crystal; case; method; remark; result
amorphous SiO2 with 4.1 OH per nm²; dicarbonyl(cyclopentadienyl)(ethyl)ruthenium adsorbed, 1.45 nm² cell; transition-state theory on r2SCAN+rVV10; "not checked against measurements; one patch of a glass that a learned potential made; the slab has a lower form"; "k_B T² d ln k_des/dT for molecular desorption at 250 °C 0.96 eV; log10 of the pre-exponential for desorption of the adsorbed molecule without reaction, in s⁻¹, at 250 °C 19.2; 150 °C rate constant for desorption as the intact molecule, as log10(k/s⁻¹) 7.8; 250 °C rate constant for desorption as the intact molecule, as log10(k/s⁻¹) 10.0; 350 °C rate constant for desorption as the intact molecule, as log10(k/s⁻¹) 11.4; 450 °C rate constant for desorption as the intact molecule, as log10(k/s⁻¹) 12.5"
a-Si3N4 slab terminated by NH2 (4.3 nm⁻²) and NH (4.3 nm⁻²); "(2,4-dimethylpentadienyl)(ethylcyclopentadienyl)ruthenium adsorbed on a full inhibitor layer of acetic acid (bound by AcOH + NH2* → C2H3O2* + NH3; 4.3 per nm²), less one molecule per cell,, 1.16 nm² supercell"; transition-state theory on ωB97M-V//r2SCAN+rVV10; "not checked against measurements; one patch of a glass that a learned potential made; the slab has a lower form; with estimated vibrations"; "k_B T² d ln k_des/dT for molecular desorption at 250 °C 1.05 eV; 150 °C rate constant for desorption as the intact molecule, as log10(k/s⁻¹) 6.4; 250 °C rate constant for desorption as the intact molecule, as log10(k/s⁻¹) 8.8; 350 °C rate constant for desorption as the intact molecule, as log10(k/s⁻¹) 10.4"
clean tungsten (110) surface; "MoOCl4 adsorbed on a full inhibitor layer of acetic acid (bound by AcOH → C2H3O2* + ½ H2; 7.4 per nm²), less one molecule per cell,, 1.48 nm² supercell"; transition-state theory on r2SCAN+rVV10; "not checked against measurements; each molecule is taken to wait as the bound ion; the adsorbed precursor is ionized, so this holds only at about one per cell; with estimated vibrations"; "k_B T² d ln k_des/dT for molecular desorption at 400 °C 2.35 eV; log10 of the pre-exponential for desorption of the adsorbed molecule without reaction, in s⁻¹, at 400 °C 16.6; 250 °C rate constant for desorption as the intact molecule, as log10(k/s⁻¹) -6.1; 400 °C rate constant for desorption as the intact molecule, as log10(k/s⁻¹) -1.0; 550 °C rate constant for desorption as the intact molecule, as log10(k/s⁻¹) 2.2"
a-Al2O3 with an OH site density of 7.2 sites/nm²; "MoO2Cl2 adsorbed on a full inhibitor layer of iodoethane (bound by EtI + H* → C2H5* + HI; 4.5 per nm²), 1.11 nm² supercell"; transition-state theory on HSE06-D3(BJ)//r2SCAN+rVV10; "not checked against measurements; one patch of a glass that a learned potential made; the slab has a lower form; with estimated vibrations"; "k_B T² d ln k_des/dT for molecular desorption at 400 °C 1.04 eV; 250 °C rate constant for desorption as the intact molecule, as log10(k/s⁻¹) 8.0; 400 °C rate constant for desorption as the intact molecule, as log10(k/s⁻¹) 10.3; 550 °C rate constant for desorption as the intact molecule, as log10(k/s⁻¹) 11.7"